Calculated properties

crystal & symmetry & system & method & remark & result \\
\hline
cation–anion codoped Pca2₁ Hf0.5Zr0.5O2 (Sc on 6.25% of cation sites, H on 3.12% of anion sites) & - & fully relaxed, one Hf15Zr15Sc2O62H2 SQS, uniform switching through the tetragonal P4_2/nmc structure & HSE06 on r2SCAN+rVV10 geometries & - & calculated VBM–CBM gap (at the transition state) 5.6 eV \\
the transition state of the gas-phase ligand exchange Ta(C2H5)(CH3)3Cl + Zn(C2H5)2 → Ta(C2H5)2(CH3)3 + Zn(C2H5)Cl & - & singlet path & ωB97X-D3(BJ) & - & imaginary frequency magnitude 75 cm-1; Hirshfeld charge of the first reactant fragment -0.19 e \\
oxidative attack of H2O2 on the Ge–Si bond of the GeH2(SiH3)–SiH3 cluster model of SiGe in water & - & 1 further explicit water, etchant at 1 mol/L, an alternative to the lowest path found, one-step oxidation & DLPNO-CCSD(T)/CBS//B3LYP-D4 plus ωB97M-V/SMD solvation & this method missed its lab check; ωB97M-V's barriers for Ge and SiGe are far above those from measured etch rates & effective activation Gibbs energy at 25 °C (maximum rise above the lowest preceding minimum, reactants included) 152.5 kJ mol⁻¹ \\
diamond (C) & - & v(C)–Si(C), charge -1, spin 1/2, about C2h symmetry, nucleus: C with 4 C at 1.53 to 1.55 Å, 2.47 Å from the atom with the most spin, mean of 4 alike & HSE06 & - & ¹³C Fermi contact term a 6.28 MHz; dipolar ¹³C hyperfine coupling constant T (A∥ = a_iso + 2T) 2.00 MHz; spin-up minus spin-down electron count in the atom's Voronoi cell 0.013 electrons; s-orbital spin population in the atom's PAW sphere 0.001 electrons; p contribution to the site's PAW-sphere spin magnetisation 0.009 electrons \\
cubic In2O3 & - & B(In) center, B displaced from the C2 In site on relaxation, q = +2, without phonon-carrier scattering, 1×10²⁰ defects/cm³ & r2SCAN + T-matrix and Boltzmann transport & this method missed its lab check on dopants that give free carriers; the defect's scattering is probably a little low & mean phonon-defect scattering rate at 0.5 THz (force-constant perturbation only) 0.13 ns⁻¹; mean phonon-defect scattering rate at 1 THz (force-constant perturbation only) 2.5 ns⁻¹; mean phonon-defect scattering rate at 1.5 THz (force-constant perturbation only) 18 ns⁻¹; mean phonon-defect scattering rate at 2 THz (force-constant perturbation only) 75 ns⁻¹; mean phonon-defect scattering rate at 3 THz (force-constant perturbation only) 140 ns⁻¹; mean phonon-defect scattering rate at 4 THz (force-constant perturbation only) 120 ns⁻¹ \\
GaN & P63mc & cleavage through a sheet of Sc on Ga sites in the (10-10) plane, wurtzite structure, 1.51 Sc per nm² or 1 per 4 primitive cells of the plane, neutral cell, cut between atomic planes 1.84 Å apart, with Ga and N outermost on both sides & HSE06 on r2SCAN geometries & not checked against measurements & E_seg per Sc atom (bulk → relaxed cleavage surface, negative values weaken cohesion) -0.43 eV; relative change in relaxed work of separation with respect to the pure crystal -2.9 %; Griffith work of fracture after relaxation (both fracture surfaces together) 3.48 J m⁻² \\
excess fluorine atom in a-TaN & - & mean of the model structures & r²SCAN & not checked against measurements; a most stable site has a host atom moved to another place, and a lower one may have been missed; an unconverged hop may be higher; leaves out a cell with no converged saddle; a learned potential made the glass & ΔZPE of the diffusion activation energy 0.00 eV \\
amorphous phase of In-Ga-Zn-O with 2:1:1 cation stoichiometry & - & H atom (neighbours Ga at 1.55 Å (which has 3 O); nearest O at 2.52 and 2.59 Å) at an O vacancy with one H 2.3 Å away (charge -1; as H on metal; the missing O was bonded to 1 In and 2 Ga; the metals nearest to the vacant site are Ga at 1.7 Å, In at 1.7 Å, Ga at 2.2 Å, Zn at 3.2 Å and In at 3.2 Å) & HSE06 on r2SCAN geometries & such values missed their lab check, which had only other elements; a learned potential made the glass; it may ionize in a larger cell; metals trap two of the electrons, and in HSE06 such forms are almost never as stable as charge +1 & ²H quadrupole coupling constant C_Q 0.082 MHz; asymmetry η_Q of the quadrupole coupling tensor 0.06 \\
free-standing 6-cation-layer (10-11) slab of hexagonal P-3m1 La2O3 & - & Miller indices referred to a 3.9 × 3.9 × 6.1 Å cell, 2×1 surface cell, 3 HF adsorbed per 55 Å² cell on each surface & r2SCAN+rVV10 & not checked against measurements; sensitive to the arrangement of H; the k-mesh can miss a band edge & electron affinity (EA) based on the bulk conduction band edge, averaged over the top and bottom surfaces 2.00 eV \\
a-InGaO (In:Ga = 1:2) & - & In atom (bonded to 4 O; to 6 O without the defect; 3.30 Å from the defect) at interstitial H (charge -1; as a hydroxyl; nearest metals Ga at 2.5 Å, In at 2.6 Å, Ga at 2.8 Å, In at 2.9 Å and Ga at 2.9 Å) & LAK on r2SCAN geometries & such values missed their lab check, which had only other elements; a learned potential made the glass; metals trap two of the electrons, and in HSE06 such forms are almost never as stable as charge +1; includes a lasting rearrangement of the glass & ¹¹⁵In nuclear quadrupole coupling constant (C_Q) -333 MHz \\
a-InZnO (In:Zn = 2:1) & - & O atom (bonded to 4 In; 2.74 Å from the defect) at an O vacancy (charge +2; the missing O was bonded to 3 In; nearest metals In at 2.0 Å, In at 2.5 Å, In at 3.4 Å, In at 3.5 Å and In at 3.7 Å) & r²SCAN & such values missed their lab check; a learned potential made the glass & ¹⁷O quadrupole coupling constant (C_Q) 1.64 MHz; asymmetry η_Q of the quadrupole coupling tensor 0.67 \\
m-HfO2 (-111) slab in vacuum (P21/c, 6 cation layers) & - & each face with 2 H2O taken up, 2 Gd-for-Hf substitution plus 1 O vacancy per 44 Å² cell, dopants at the surface & r2SCAN on r2SCAN+rVV10 geometries & the same calculation in r2SCAN+rVV10 missed its lab check & ΔE_seg with respect to the film centre (negative favours segregation) -1.008 eV per Gd \\
near-interface V_Ga for SiO2 on polar-face Al0.25Ga0.75N & - & depth 5.8 Å into Al0.25Ga0.75N from interface 1 (metal-face Al0.25Ga0.75N(0001)/SiO2 interface), bonded to 4 N & HSE06 & one site in one model; a broken-symmetry spin state & net spin magnetic moment in charge state +1 0.00 μB; minimum nitrogen–nitrogen separation across the vacancy in the +1 charge state 3.60 Å; largest atomic Hirshfeld spin population, on N, charge state +1 -0.76 μB \\
gaseous AlOF2 & - & name: difluorooxoaluminium & binary-encounter-Bethe (BEB) theory on G0W0 levels//ωB97X-D3(BJ) & not checked against measurements & Maxwell-averaged electron ionisation rate coefficient ⟨σv⟩ at T_e = 2 eV 2.1e-17 m³/s; Maxwell-averaged electron ionisation rate coefficient ⟨σv⟩ at T_e = 3 eV 3.3e-16 m³/s; Maxwell-averaged electron ionisation rate coefficient ⟨σv⟩ at T_e = 5 eV 3.6e-15 m³/s; Maxwell-averaged electron ionisation rate coefficient ⟨σv⟩ at T_e = 10 eV 2.7e-14 m³/s \\
transition state of the gas-phase protolysis Ru(CH3)Cp(CO)2 + HI → Ru(CH3)I(CO)2 + CpH & - & along the singlet reaction coordinate & ωB97X-D3(BJ) & - & r_Ru–C (breaking bond) 2.26 Å; Mayer bond order of the breaking Ru–C bond 1.74; r_H–I (breaking bond) 2.22 Å; Mayer bond order of the breaking H–I bond 0.38; r_Ru–I (forming bond) 3.73 Å; Mayer bond index for the forming Ru-I bond 0.14 \\
otherwise clean GaP(110) & - & reaction Ga(CH3)2* → GaCH3* + CH3(g) (desorption of a radical) at a surface P atom, 1.25 nm² cell & r2SCAN+rVV10 & not checked against measurements & E_des 2.61 eV \\
C substituting for Si close to the interface between SiO2 and 4H-SiC(11-20) & - & 0.6 Å into the amorphous SiO2 from interface 2, at a site bonded to 1 C + 3 O, Fermi level at the VBM of 4H-SiC, against graphite and Si & HSE06 & one site in one model; involves a charge that breaks a bond of the interface's own; its depth differs with its charge; not checked against measurements & ΔE_f, charge state -2 10.73 eV \\
anatase TiO2 & - & Ni(Ti) center, net spin moment: 2 μB for charge +2, 1 μB for charge +1 & DD-r2SCAN & the same atoms are lower as another defect; the host also self-traps holes; from an extrapolated curve; such barriers missed their lab check, and real ones can be far lower & classical hole capture barrier at charge +1 from the configuration coordinate diagram 0.03 eV; ΔE_b for h⁺ capture (Marcus), initial charge state +1 0.03 eV \\
thermal ALD of Rh on Rh(100) from [RhCl(CO)2]2, then O3, then H2 & - & doses: 10 Pa for 2 s then 100 Pa for 10 s then 100 Pa for 10 s, with 5 s purges & a mean-field microkinetic model on optB88-vdW//rev-vdW-DF2 (worse than guessing on published processes) & this model missed its lab check; the model has no sink for the precursor's carbon, so any that stays limits growth; saturation is unsure, as dense layers rebuild the surface; unlimited, CVD-like growth from an endless supply of gas & net areal density of Rh atoms added per cycle at 300 °C 70 atoms/nm²; net areal density of Rh atoms added per cycle at 400 °C 1900 atoms/nm² \\
beta-Ga2O3 & C2/m, No. 12 & K(Ga) center, Ga site with 4 O ligands, mean bond length 1.84 Å, net spin moment 4 μB when the charge is +2 and 3 μB when it is +1, metastable geometry at charge +1 & DD-r2SCAN & the same atoms are lower as another defect; the spin is unsure; from an extrapolated curve; such barriers missed their lab check, and real ones can be far lower & classical barrier to electron trapping by the defect in charge state +2, from configuration-coordinate curves 1.83 eV \\
perovskite superlattice with BaTiO3 and BaSnO3 layered parallel to the (110) plane & - & 3 and 1 cation planes in turn, stress-free, space group Pmm2, pseudocubic axes a ≤ b & PBEsol on r2SCAN+rVV10 geometries & not checked against measurements & a-axis Born effective charge averaged over the Ba atoms 2.76 e; average Born effective charge of Ba along the b axis 2.76 e; mean Z*_cc(Ba) 2.85 e; a-axis Born effective charge averaged over the Ti atoms 6.47 e; average Born effective charge of Ti along the b axis 6.47 e; mean Z*_cc(Ti) 5.38 e \\
gaseous La(vinyl)3 & - & name: trivinyllanthanum & ωB97M-V//ωB97X-D3(BJ) & - & weight of La-centered 5d orbitals in the relaxed anion's excess-electron orbital 34 %; weight of La-centered 6s orbitals in the relaxed anion's excess-electron orbital 34 %; weight of C-centered 2p orbitals in the relaxed anion's excess-electron orbital 5 %; fraction of the relaxed anion's excess-electron orbital outside the occupied free-atom shells 24 %; RMS radius of the excess-electron orbital in the relaxed anion 3.0 Å \\
a-GaZnO (Ga:Zn = 1:1) & - & O atom (bonded to 1 Ga and 3 Zn; to 4 Zn without the defect; 2.40 Å from the defect) at an O vacancy (charge +2; the missing O was bonded to 2 Ga and 2 Zn; nearest metals Ga at 1.9 Å, Zn at 2.2 Å, Zn at 2.3 Å, Ga at 3.3 Å and Zn at 3.6 Å) & r²SCAN & such values missed their lab check; a learned potential made the glass; includes a lasting rearrangement of the glass & ¹⁷O quadrupole coupling constant (C_Q) -4.64 MHz; asymmetry η_Q of the quadrupole coupling tensor 0.30 \\
amorphous phase of In-Ga-Zn-O with 2:3:1 cation stoichiometry & - & O atom (bonded to 2 In and 2 Zn; 2.51 Å from the defect) at an O vacancy holding one H (charge +1; as H on metal; the missing O was bonded to 2 Ga and 1 Zn; nearest metals Ga at 1.7 Å, Ga at 1.7 Å, Zn at 2.6 Å, Ga at 3.5 Å and Zn at 3.5 Å) & r²SCAN & not checked against measurements; a learned potential made the glass; includes a lasting rearrangement of the glass; without the cell's charged background, about 0.2 eV higher per unit of positive charge; with the core hole its sign may differ & initial-state ΔBE(O 1s) vs. the O mean in the defect-free film -0.40 eV; initial-state O 1s core-level shift (CLS) from the same atom's binding energy in the pristine structure -0.12 eV \\